| Crystal | Functional | Activation barrier from the adsorbed reactant [eV] |
|---|---|---|
| cyclo[CH2CH2CHCHCH]* → CpH* + H* on Ir(100) | RPBE//rev-vdW-DF2 | 0.20 |